[r²SCAN ΔSCF on r²SCAN+rVV10 geometries] bare NiAl (110) substrate, surface Ni atom (bonded to 6 Al and 3 Ni, and to S of the adsorbate; 0.1 Å below the adsorbate-free surface's top heavy atom; one of 2 alike) beside reacted COS (split into CO (on Ni) and S (on Al and Ni)), coverage 1.08 per nm² (remark: its lab check passed, but had no case like this; other products may be lower): binding energy of the Ni 2p3/2 photoemission line (zero at the Fermi level, calibrated using one measured line) = 852.58 eV, Ni 2p3/2 core-level shift with respect to the substrate line = -0.29 eV, Ni 2p3/2 CLS in the initial-state approximation, relative to the substrate peak = -0.31 eV, Ni 2p3/2 final-state shift vs. the substrate line = 0.02 eV